Compound & Space group & Case & Theory & Remark & Result & experiment \\
\hline
AlAsO4 & C2221 & - & DFT (PBEsol) & - & ΔE_f -2.03 eV atom⁻¹ & AlAsO4 (P3121): formation enthalpy -1431.1 kJ/mol, or -2.4721 eV/atom (298.15 K) \\
GeC2N4 & Pn-3m & - & DFT (PBEsol) & doubtful: the cell is unstable against strain in DFT & second-order elastic constant C11 78.76 GPa; second-order elastic constant C12 109.0 GPa; second-order elastic constant C44 -40.61 GPa & - \\
Ta2HfS4Te2 & P3m1 & - & rev-vdW-DF2 & - & atomic volume 22.1 Å³ per atom & - \\
C7H10O5 & P1 & under 1 GPa pressure & HSE06+D3(BJ) & - & theoretical minimum direct energy gap 6.633 eV & - \\
Ag3HgSe2 & R32 & - & r2SCAN-L & - & DOS within ~0.2 eV of E_F 0.184 states/eV per atom & - \\
TaPd7 & I4/mmm & - & TM & - & theoretical E_gap 0.00 eV & - \\
MoReS3Se & P3m1 & under 4 GPa pressure & r2SCAN meta-GGA & doubtful: the average over energy may be far from the value at the Fermi level itself, and can even change the other way & DOS within ~0.2 eV of E_F 0.419 states/eV per atom & - \\
Zr2V3Mo2 & R-3m & - & vdW-DF2 & - & DOS within ~0.2 eV of E_F 1.394 states/eV per atom & - \\
SnTiBr6 & C2/m & - & HSE06+D3 & - & atomic volume 32.1 Å³ per atom & - \\
SO2 & Aea2 & under 0.5 GPa pressure & evGW0@r2SCAN & - & theoretical minimum direct energy gap 7.921 eV & - \\
ZrTi5AlAs2 & Amm2 & - & DFT (PBEsol) & - & ΔE_f -0.62 eV atom⁻¹ & - \\
Co2N & P-31m & - & DFT (PBEsol) & - & ΔE_f -0.04 eV atom⁻¹ & - \\
Sn2ZrS4Te2 & P-3m1 & at 4 GPa & r2SCAN+rVV10 & - & atomic volume 23.6 Å³ per atom & - \\
Y4Ag4Se3STe4 & Pm & - & SG4 & - & theoretical E_gap 1.50 eV & - \\
Ca2YSbO6 & Fm-3m & - & r2SCAN meta-GGA & - & median optical transition energy E_med 9.240 eV & - \\
K2CuAuCl6 & I4/mmm & - & HSE06 hybrid DFT & doubtful: the result may have an error that comes from the set-up or the analysis & reflectivity at 589 nm 45.52 % & - \\